Simulation summary

formula & symmetry & method & result \\
\hline
SrNiGa2 & Cmcm & DFT (r2SCAN) & absorption of a small sphere in water (400 to 700 nm) 24 μm²/μm³; absorption of a small sphere in water (700 to 1350 nm) 6.3 μm²/μm³ \\
Zn2Se3O8 & C2/c & r2SCAN shifted to the HSE06 gap & onset of direct absorption at 1 per μm 5.35 eV; calculated onset above band gap 0.03 eV; onset of direct absorption at 10 per μm 5.41 eV; direct absorption at 589 nm 0.00 per μm; efficiency of an ideal solar cell 0.5 μm thick by direct absorption 0.0 % \\
C8H10Mn3N8O10 & P21/c & r2SCAN+rVV10 & shear modulus 16.8 GPa; Young's modulus 43.2 GPa; Poisson ratio 0.28; density 2.33 g/cm³; hydrostatic bulk modulus 22.3 GPa; universal anisotropy index 3.3 \\
CrN & F-43m & DFT (r2SCAN) & electrons per atom (filled shells, Cr 3d) 4.5; band centre from the Fermi level (filled shells, Cr 3d) -3.21 eV; electrons per atom (filled shells, N 2p) 4.1; band centre from the Fermi level (filled shells, N 2p) -5.46 eV \\
TiNb4Mo5 & P4/mmm & DFT (r2SCAN) & elastic constant (C11) 351 GPa; elastic constant (C12) 145 GPa; elastic constant (C13) 148 GPa; elastic constant (C33) 348 GPa; elastic constant (C44) 35.5 GPa; elastic constant (C66) 42.4 GPa \\
PdP3O9 & Cc & DFT (r2SCAN) & effective density of valence states at 300 K 2.1e+20 per cm³; distance to the next valence band of its spin 0.00 eV; distance to the valence top of the other spin 0.75 eV \\
ScTiNi4Al2 & P4/mmm & DFT (r2SCAN) & nearest neighbours (Ni–Al) 2.51 Å; nearest neighbours (Ti–Ni) 2.51 Å; nearest neighbours (Sc–Ni) 2.63 Å \\
Pt5TlP & P4/mmm & DFT (r2SCAN) & electrons per atom (filled shells, P 3p) 3.4; band centre from the Fermi level (filled shells, P 3p) -6.45 eV \\
Y4Cu3In & R-3m & DFT (r2SCAN) & formation energy -0.3 eV per atom \\
Ti2Pt4Zn3 & C2/m & DFT (r2SCAN) & reflectance (450 nm) 51 %; reflectance (550 nm) 55 %; reflectance (633 nm) 54 %; reflectance (650 nm) 55 % \\
BaHI3O9 & P21/c & DFT (r2SCAN) & energy above hull 0.0 meV/atom; cohesive energy 3.31 eV/atom; density 5.08 g/cm³; formation energy with spin-orbit coupling -0.888 eV/atom \\
C12H14Br2N2PdS & P-1 & r2SCAN+SOC & valence spin splitting 0.00 meV; valence spin splitting coefficient α 0.00 eV Å; conduction spin splitting 0.00 meV; conduction spin splitting coefficient α 0.00 eV Å \\
Ca2Pt7GaAs3 & I-4m2 & DFT (r2SCAN) & mean Bader basin volume (Ca) 12.9 Å³; mean Bader basin volume (Pt) 20.6 Å³; mean Bader basin volume (Ga) 11.0 Å³; mean Bader basin volume (As) 17.5 Å³ \\
Cs2URu3O12 & R-3m & DFT (r2SCAN) & formation energy -1.8 eV per atom \\
Li13P4N10Cl3 & Fm-3m & DFT (r2SCAN) & mean Bader charge (Li) 0.90 e; mean Bader charge (P) 3.53 e; mean Bader charge (N) -2.29 e; mean Bader charge (Cl) -0.93 e \\
MoCoRu2 & P4/mmm & DFT (r2SCAN) & states at the Fermi level 0.74 per eV per atom \\
KNpVBr6 & P-31c & r2SCAN+U+rVV10 & energy above hull 63 meV/atom; density 4.38 g/cm³; formation energy with spin-orbit coupling -1.635 eV/atom \\
Cu6OF11 & Amm2 & DFT (r2SCAN) & calculated whole band gap of the insulating spin 1.02 eV \\
Y2Ir3Al & R-3m & DFT (r2SCAN) & electrons per atom (filled shells, Y 4d) 2.1; band centre from the Fermi level (filled shells, Y 4d) -2.77 eV; electrons per atom (filled shells, Ir 5d) 8.1; band centre from the Fermi level (filled shells, Ir 5d) -2.75 eV; electrons per atom (filled shells, Al 3p) 2.2; band centre from the Fermi level (filled shells, Al 3p) -3.69 eV \\
Y2PdZn5 & Cmcm & DFT (r2SCAN) & resistivity times mean free path along worst axis 35.8 ×10⁻¹⁶ Ω m² \\
CrBrF6 & P21 & r2SCAN+rVV10 & Neel temperature 19 K; mean field temperature 47 K; Curie Weiss temperature -52 K; magnon bandwidth 8.2 meV; fastest magnon speed 2.9 km/s; slowest magnon speed 0.12 km/s \\
Nb5MoRu2 & I4/mmm & DFT (r2SCAN) & field gradient Vzz (Mo) -6.57 ×10²¹ V/m²; field gradient's asymmetry (Mo) 0.00; quadrupole coupling size (Mo) 3.50 MHz; highest NQR line (Mo) 1.05 MHz; field gradient Vzz (Ru) 7.70 ×10²¹ V/m²; field gradient's asymmetry (Ru) 0.36 \\
CsKSiSeS2 & C2/m & r2SCAN+SOC & valence spin splitting 0.00 meV; valence spin splitting coefficient α 0.00 eV Å; conduction spin splitting 0.00 meV; conduction spin splitting coefficient α 0.00 eV Å \\
MgAuZn & I4mm & DFT (r2SCAN) & absorption of a small sphere in water (400 to 700 nm) 13 μm²/μm³; absorption of a small sphere in water (700 to 1350 nm) 4.2 μm²/μm³ \\
Rb6ScSe4 & P63mc & r2SCAN+rVV10 & formation energy -1.4 eV per atom \\
CsVOBr4 & C2 & r2SCAN+rVV10 shifted to the HSE06 gap & refractive index at long wavelengths 2.08; electronic permittivity 4.31; refractive index at 589 nm 2.43; birefringence at long wavelengths 0.335; birefringence at 589 nm 0.792; onset of direct absorption at 1 per μm 1.90 eV \\
CaNiCu & Cm & DFT (r2SCAN) & states at the Fermi level per eV per atom of its element (Ca 3d) 0.23; states at the Fermi level per eV per atom of its element (Ni 3d) 0.70; states at the Fermi level per eV per atom of its element (Cu 3d) 0.11 \\
BaAl2TeO6 & C2/c & DFT (r2SCAN) & elastic constant (C11) 104 GPa; elastic constant (C12) 48.3 GPa; elastic constant (C13) 45.9 GPa; elastic constant (C22) 74.1 GPa; elastic constant (C23) 36.5 GPa; elastic constant (C33) 202 GPa \\
half-Heusler MgCuBi & - & DFT (r2SCAN) & states at Fermi level with spin-orbit coupling 0.14 per eV per atom \\
GdPdSbO6 & P312 & DFT (r2SCAN) & quadrupole coupling size (Sb) 66.8 MHz; highest NQR line (Sb) 20.0 MHz; field gradient Vzz (O) -11.5 ×10²¹ V/m²; field gradient's asymmetry (O) 0.66; quadrupole coupling size (O) 7.13 MHz; highest NQR line (O) 1.99 MHz \\
Ag(AsF6)F & Pnma & DFT (r2SCAN) & magnetic moment 0.0 μB per atom \\
Y5PtSe4 & I4/mmm & DFT (r2SCAN) & colour CIELAB (L*) 61; colour CIELAB (a*) 6; colour CIELAB (b*) 19; colour CIELAB (C*) 19 \\